Simulation summary

monoclinic CdSnSi$_{2}$O$_{6}$ (C2/c) / DFT-r2SCAN / CBM effective mass: 1.67 mₑ
cubic perovskite BaZrO$_{3}$, -0.8% uniaxial strain along [110] / DFT-r2SCAN / CBM effective mass: 0.50 mₑ
hexagonal GaBP$_{2}$ (P-6m2) / rVV10 (remark: doubtful: the gap is so narrow that the bands may be inverted) / CBM effective mass: 0.12 mₑ
MgO, -2.4% biaxial strain in the (001) plane, other dimensions held / DFT-PBE / CBM effective mass: 0.36 mₑ
Ba2SrZr3O9 (Cmmm) / DFT-PBE / CBM effective mass: 0.51 mₑ
monoclinic Sn$_{3}$Ge$_{4}$SeTe$_{6}$ (Cm) / DFT (LDA) (remark: doubtful) / CBM effective mass: 0.27 mₑ
Hf2SrBaO6 (P4/mmm), [010] axis strained uniaxially by -1% / DFT-PBE / CBM effective mass: 0.48 mₑ
InAlO3 (R3c) / DFT-PBEsol / CBM effective mass: 0.28 mₑ
monoclinic GaAlN$_{2}$ (Cm), -2.4% biaxial strain in the (100) plane / DFT-PBE / CBM effective mass: 0.25 mₑ
tetragonal InAl$_{2}$PAs$_{2}$ (I-4m2), at 2 GPa / DFT-r2SCAN / CBM effective mass: 0.33 mₑ
rhombohedral GaB$_{2}$N$_{3}$ (R32) / r²SCAN+D3(BJ) / CBM effective mass: 0.72 mₑ
orthorhombic WMo$_{3}$S$_{8}$ (Imm2), +1% biaxial strain in the (010) plane, other dimensions held / GFN1-xTB (tight binding) (remark: doubtful: it relaxed to a cell whose proportions differ from the given one's by over 8%) / CBM effective mass: 0.80 mₑ
δ-GaSe / rev-vdW-DF2 / CBM effective mass: 0.10 mₑ [lab value: GaSe (phase not stated): electron mass 1.6 m_e (along c, indirect-gap conduction band minimum)]
monoclinic Ge$_{3}$Hf$_{3}$N$_{8}$ (Pm) / mBJ / CBM effective mass: 0.36 mₑ
trigonal CdZnTe$_{2}$ (P3m1), at 6 GPa / DFT-PBE / CBM effective mass: 0.10 mₑ
19H-SiC (P3m1), -1.2% biaxial strain in the (0001) plane / GFN1-xTB (tight binding) / CBM effective mass: 0.60 mₑ [lab value: unstrained SiC (phase not stated): electron mass 0.6 m_e (mean value)]
rhombohedral HfSnO$_{4}$ (R-3m) / LAK / CBM effective mass: 0.38 mₑ
orthorhombic HfZr$_{3}$O$_{8}$ (Amm2) / DFT-PBE / CBM effective mass: 0.81 mₑ
orthorhombic Pb$_{2}$SnTiO$_{6}$ (Pmm2), +4.5% shear strain between [100] and [010] / DFT-PBE / CBM effective mass: 0.82 mₑ
orthorhombic KYTi$_{2}$O$_{6}$ (Amm2) / DFT-PBE / CBM effective mass: 1.76 mₑ
trigonal Zn$_{2}$GeSe$_{3}$ (P3m1) / DFT (LDA) / CBM effective mass: 0.52 mₑ
Ba2InSbTe5 (Cmc21) / WC / CBM effective mass: 0.15 mₑ
hexagonal AgMgBO$_{3}$ (P6$_{3}$/mmc) / DFT-PBEsol / CBM effective mass: 0.33 mₑ
Mg2GaAl3O8 (Cm), +0.75% uniaxial strain along [010] / DFT-PBEsol / CBM effective mass: 0.33 mₑ
hexagonal diamond Si (P6$_{3}$/mmc), +2.4% uniaxial strain along [0001], other dimensions held / GFN1-xTB (tight binding) / CBM effective mass: 0.55 mₑ [lab value: unstrained Si (phase not stated): electron mass 0.19 m_e (light electrons (smaller of two masses))]
rhombohedral PbNb$_{2}$O$_{6}$ (R3), +0.5% biaxial strain in the (0001) plane / DFT-PBEsol (remark: doubtful) / CBM effective mass: 3.97 mₑ
trigonal BaK$_{2}$S$_{2}$ (P-3m1), +1% uniaxial strain along [11-20] / WC / CBM effective mass: 0.32 mₑ
O3-NiO$_{2}$, +2.4% biaxial strain in the (0001) plane / DFT (LDA) (remark: doubtful) / CBM effective mass: 1.03 mₑ
trigonal InAl$_{2}$As$_{3}$ (P3m1) / PBEsol+D3 / CBM effective mass: 0.07 mₑ
orthorhombic Ta$_{2}$O$_{5}$ (Pmmn), +1.5% uniaxial strain along [010] / DFT-PBE (remark: doubtful: the cell may not be fully relaxed) / CBM effective mass: 0.44 mₑ
CdZnGe4O10 (Amm2), -2.4% biaxial strain in the (001) plane, other dimensions held / DFT (LDA) / CBM effective mass: 0.24 mₑ
trigonal Ga$_{3}$Sc$_{2}$AlPN$_{5}$ (P3), +4.5% biaxial strain in the (11-20) plane, other dimensions held / DFT-PBEsol / CBM effective mass: 0.21 mₑ